First-principles data

isolated slab with 5 metal-atom layers built from bulk P21/c HfO₂ in the (-111) orientation, NH₃ adsorbed on both faces, 3 per 44 Å² on each | one-shot HSE06 on r2SCAN+rVV10 orbitals and geometries (remark: not checked against measurements) | specific surface energy (mean of both faces, relative to the crystal and free NH3 at 0 K): 0.29 J/m² | E − E_ref (ref.: bulk monoclinic P21/c with isolated NH₃ at 0 K): 79.1 meV per cation | adsorption energy per NH₃ relative to the bare film (negative if favorable): -0.760 eV